Computed values

When Mn9Pd9C2 in P42/m is calculated with r2SCAN meta-GGA, the formation energy is -0.24 eV/atom.
We ran r2SCAN+U on monoclinic Ti<sub>3</sub>HfO<sub>5</sub> in Cm and found that its formation energy is -2.92 eV/atom.
We ran r2SCAN+U on CuMnTeO5F in Pna21 and found that its formation energy is -1.48 eV/atom.
We ran r2SCAN meta-GGA on monoclinic PdIr<sub>2</sub>Ge in P2<sub>1</sub>/m and found that its formation energy is -0.21 eV/atom.
We ran r2SCAN meta-GGA on tetragonal Zr<sub>3</sub>Si<sub>2</sub> in P4/mbm and found that its formation energy is -0.93 eV/atom. In experiments on Zr3Si2 (P4/mbm), the formation enthalpy is -92 kcal/mol (tetragonal).
When orthorhombic Cu<sub>2</sub>Ca<sub>2</sub>O<sub>5</sub> in Pna2<sub>1</sub> is calculated with r2SCAN meta-GGA, the formation energy is -1.87 eV/atom.
We ran HSE06 hybrid DFT on monoclinic W<sub>7</sub>Ag<sub>26</sub>O<sub>34</sub> in C2 and found that its formation energy is -0.92 eV/atom.
We ran r2SCAN+rVV10 on rhombohedral strontium orthoborate (Sr<sub>3</sub>(BO<sub>3</sub>)<sub>2</sub>) in R-3c and found that its formation energy is -3.15 eV/atom.
When orthorhombic SnAlAsO<sub>4</sub> in Pmc2<sub>1</sub> is calculated with r2SCAN+rVV10, the formation energy is -2.11 eV/atom.
We ran r2SCAN+rVV10 on monoclinic Fe<sub>3</sub>CrAs<sub>3</sub> in P2<sub>1</sub>/m and found that its formation energy is -0.05 eV/atom.
When tetragonal FeMnCuO<sub>4</sub> in P4<sub>1</sub>22 is calculated with r2SCAN meta-GGA, the formation energy is -1.56 eV/atom.
When monoclinic Au<sub>4</sub>S in P2<sub>1</sub>/c is calculated with r2SCAN+rVV10, the formation energy is 0.01 eV/atom.
We ran r2SCAN+rVV10 on monoclinic Bi<sub>4</sub>Ag<sub>2</sub>PdLa<sub>2</sub> in P2<sub>1</sub>/m and found that its formation energy is -0.63 eV/atom.
When orthorhombic Mn<sub>2</sub>CoZn<sub>2</sub>LiO<sub>8</sub> in P2<sub>1</sub>2<sub>1</sub>2<sub>1</sub> is calculated with r2SCAN+U, the formation energy is -1.81 eV/atom.
When LiCoBr2F in C2/m is calculated with r2SCAN+U, the formation energy is -1.67 eV/atom.
When monoclinic MoFeNa<sub>2</sub>O<sub>4</sub> in P2/m is calculated with r2SCAN+U, the formation energy is -1.89 eV/atom.
We ran r2SCAN+rVV10 on FeSnSe3 in C222 and found that its formation energy is -0.36 eV/atom.
When rhombohedral HfGaAuO<sub>3</sub> in R-3 is calculated with r2SCAN meta-GGA, the formation energy is -2.22 eV/atom.
We ran r2SCAN meta-GGA on monoclinic Pt<sub>5</sub>CrNb in C2/m and found that its formation energy is -0.54 eV/atom.
We ran HSE06 hybrid DFT on Mn2GeO4 in Pnma and found that its formation energy is -1.89 eV/atom.
When Cr2CoGa in F-43m is calculated with r2SCAN meta-GGA, the formation energy is -0.01 eV/atom.
We ran r2SCAN meta-GGA on cubic CrMo<sub>2</sub>V in Fm-3m and found that its formation energy is 0.01 eV/atom.
When trigonal Pd<sub>3</sub>HgTe<sub>4</sub> in P-3m1 is calculated with r2SCAN+rVV10, the formation energy is -0.26 eV/atom.
When Li8LuScTi4Te13 in P3m1 is calculated with r2SCAN meta-GGA, the formation energy is -1.10 eV/atom.